Computed values

InRhCe (P-62m, no. 189), (0001) in-plane biaxial strain of -0.75% by DFT (PBEsol) => density of states N(E) averaged over approximately E_F ± 0.2 eV 1.602 states/eV per atom, E_strain 0.906 meV atom⁻¹, mean in-plane stress σ_∥ (positive = tensile) -0.564 GPa
Ga3Ni4In (R-3m, no. 166), uniaxial strain ∥ [11-20]: +4.5%, transverse dimensions constant by DFT (PBEsol) => density of states N(E) averaged over approximately E_F ± 0.2 eV 0.462 states/eV per atom, E_strain 17.65 meV atom⁻¹, uniaxial stress (tension positive) 9.448 GPa